SCAN run on Mg2BeCd2HgTe6 [No. 6] finished: formation energy per atom = -0.56 eV/atom
SevenNet-l3i5 (machine-learned potential) run on ScY2GaN4 [No. 65] finished: bulk modulus B = 163 GPa
r²SCAN run on TiCo2IrSi5 [P3m1], +1% biaxial strain in the (0001) plane finished: DOS near EF (about ±0.2 eV) = 0.482 states/eV per atom, elastic strain energy = 2.206 meV/atom, average in-plane stress (tensile positive) = 2.563 GPa
PET-MAD-S 1.6 (machine-learned potential) run on CdSb2 [Pa-3] finished: bulk modulus B = 42 GPa
r²SCAN run on CdZn2HgS4 [No. 82] finished: electron effective mass = 0.15 m_e
BEEF-vdW run on ZrHfSnSe6 [No. 156] finished: formation energy per atom = -1.00 eV/atom
AM05 run on PbAl2SnO6 [No. 123] finished: formation energy per atom = -1.99 eV/atom
r²SCAN run on TiPdPb [No. 216] finished: mh* (harmonic average over directions) = 0.797 m_e, Voigt–Reuss–Hill shear modulus = 40.91 GPa, aggregate Young's modulus Y (VRH) = 110.1 GPa, C11 = 161.8 GPa, C12 = 97.37 GPa
PET-OMat-S (machine-learned potential) run on zinc telluride [No. 186], under biaxial strain of +2% in the (0001) plane, other dimensions fixed finished: elastic strain energy = 7.083 meV/atom, average in-plane stress (tensile positive) = 1.879 GPa
PET-OMat-S (machine-learned potential) run on Sn2Si4GeC [No. 6], strained +3.38% in shear between [001] and [010] finished: elastic strain energy = 3.017 meV/atom, shearing stress = 1.374 GPa
EAM (force field) run on Cu2Pd5 [No. 12] finished: wavenumber of the lowest-lying optical phonon at the Brillouin zone centre (negative if imaginary) = 96.27 cm^-1
rMS-RPBEl run on Pd6CoAl2 [No. 69], (001)-plane biaxial strain: +2% finished: DOS near EF (about ±0.2 eV) = 0.374 states/eV per atom, spin polarization ratio near the Fermi energy = -19.24 %, max. atomic spin moment ms = 2.097 μB
GGA-PBEsol run on YSO [No. 8] finished: static k value = 14.4
GGA-PBEsol run on TiWAl6 [No. 12] finished: V/N = 15.1 Å³/atom
GGA-PBEsol run on TaMoCo2 [No. 11] finished: formation energy per atom = -0.09 eV/atom
GGA-PBEsol run on dialuminum tritelluride [No. 109] finished: theoretical VBM–CBM gap = 1.56 eV; vs observed: Al2Te3 (hexagonal, P63mc): band gap = 2.3 eV
LAK run on CuYS2 [No. 115] finished: median optical transition energy E_med = 5.506 eV
GGA-PBEsol run on La2Rh4FeSb3 [No. 115], in the La2Rh4FeAs3 lattice finished: bulk modulus B = 238 GPa
r²SCAN run on BeCu2PbSe4 [No. 121] finished: formation energy per atom = -0.43 eV/atom
HSE12s run on Co4NiPt4Cu [No. 8] finished: magnetization M = 1.09 μ_B/atom
r2SCAN+D3(BJ) run on C14H14N4O4 [No. 2], pressurized to 4 GPa finished: longest O bond length in the first coordination shell = 1.224 Å, volumetric strain = -15.01 %
PBEsol+DMFT run on Hf5Pd3 [No. 123] finished: long-time d-shell moment in the paramagnet (maximum over sites) = 0.034 μB, largest instantaneous d-shell moment m_inst = 0.817 μB, quasiparticle mass renormalization = 1.008
GGA-PBEsol run on RbPrSe2 [R-3m], at 1.5 GPa finished: volumetric strain = -3.646 %
r²SCAN run on MgCd3Hg2Te6 [No. 5] finished: formation energy per atom = -0.52 eV/atom
PBEsol+D3(BJ) run on silicon(IV) bromide [No. 15], pressurized to 8 GPa finished: theoretical VBM–CBM gap = 3.84 eV
rVV10 run on C6H4Br2O2S [No. 7], (001)-plane biaxial strain: -1% (remark: doubtful) finished: mh* (harmonic average over directions) = 3.638 m_e
HSE run on silicon(IV) sulfide [No. 20] finished: theoretical VBM–CBM gap = 3.72 eV
GGA-PBEsol run on gold [No. 139] finished: DOS near EF (about ±0.2 eV) = 0.284 states/eV per atom, Fermi velocity averaged over the Fermi surface = 13.71 10⁵ m/s, C11 = 159.5 GPa, C12 = 164.9 GPa, C13 = 163.6 GPa, C33 = 237.6 GPa
LDA run on Mn3GaVSe8 [R3m], +1% biaxial strain in the (0001) plane finished: magnetization M = 0.40 μ_B/atom
SCAN run on Sn2N2Se [P63/mmc] finished: DOS near EF (about ±0.2 eV) = 0.118 states/eV per atom
SevenNet-l3i5 (machine-learned potential) run on Cu2HgGeS2Te2 [No. 5] finished: bulk modulus B = 57 GPa
MACE-MPA-0 (machine-learned potential) run on Hf3Co8Au [No. 160] finished: Voigt–Reuss–Hill shear modulus = 66.43 GPa, aggregate Young's modulus Y (VRH) = 177.4 GPa, C11 = 275.1 GPa, C12 = 138.1 GPa, C13 = 130.6 GPa, C33 = 271.4 GPa